r²SCAN+rVV10 run on Cs2Pt3Se4 [No. 69] finished: highest phonon frequency ω_max = 239 cm^-1, mean phonon frequency = 124 cm^-1, Debye temperature Θ_D based on the mean phonon frequency ⟨ω⟩ = 237 K, widest phononic band gap = 28 cm^-1, vibrational energy at 0 K = 23.0 meV per atom, gravimetric heat capacity at constant volume (298 K) = 0.185 kJ/(kg K)
DFT-r2SCAN run on Al2Si2O7 [No. 15] finished: highest phonon frequency ω_max = 1182 cm^-1, highest longitudinal-optic mode frequency at the Brillouin zone centre = 1182 cm^-1, mean phonon frequency = 539 cm^-1, Debye temperature Θ_D based on the mean phonon frequency ⟨ω⟩ = 1034 K, widest phononic band gap = 48 cm^-1, vibrational energy at 0 K = 100.2 meV per atom
r²SCAN+rVV10 run on h-GaTe finished: highest phonon frequency ω_max = 288 cm^-1, mean phonon frequency = 135 cm^-1, Debye temperature Θ_D based on the mean phonon frequency ⟨ω⟩ = 259 K, widest phononic band gap = 75 cm^-1, vibrational energy at 0 K = 25.1 meV per atom, gravimetric heat capacity at constant volume (298 K) = 0.242 kJ/(kg K); vs measured: GaTe (monoclinic, C2/m): Debye temperature = 158 K
r²SCAN+U run on La2CoGaO6 [No. 148] finished: highest phonon frequency ω_max = 732 cm^-1, mean phonon frequency = 330 cm^-1, Debye temperature Θ_D based on the mean phonon frequency ⟨ω⟩ = 633 K, widest phononic band gap = 36 cm^-1, vibrational energy at 0 K = 61.4 meV per atom, gravimetric heat capacity at constant volume (298 K) = 0.393 kJ/(kg K)
r²SCAN+U run on Cu3Ni(OH)6Cl2 [No. 166] finished: highest phonon frequency ω_max = 3526 cm^-1, highest longitudinal-optic mode frequency at the Brillouin zone centre = 3526 cm^-1, mean phonon frequency = 771 cm^-1, Debye temperature Θ_D based on the mean phonon frequency ⟨ω⟩ = 1479 K, widest phononic band gap = 2437 cm^-1, vibrational energy at 0 K = 143.4 meV per atom
DFT-r2SCAN run on NiCrTiS4 [No. 74] (remark: may be too low, without LO-TO splitting) finished: highest phonon frequency ω_max = 403 cm^-1
DFT-r2SCAN run on SrAu2(SO4)4 [No. 70] finished: highest phonon frequency ω_max = 1376 cm^-1, mean phonon frequency = 495 cm^-1, Debye temperature Θ_D based on the mean phonon frequency ⟨ω⟩ = 949 K, widest phononic band gap = 148 cm^-1, vibrational energy at 0 K = 92.0 meV per atom, gravimetric heat capacity at constant volume (298 K) = 0.429 kJ/(kg K)
DFT-r2SCAN run on La2MgZnS5 [No. 36] finished: highest phonon frequency ω_max = 357 cm^-1, highest longitudinal-optic mode frequency at the Brillouin zone centre = 356 cm^-1, mean phonon frequency = 191 cm^-1, Debye temperature Θ_D based on the mean phonon frequency ⟨ω⟩ = 366 K, widest phononic band gap = 0 cm^-1, vibrational energy at 0 K = 35.4 meV per atom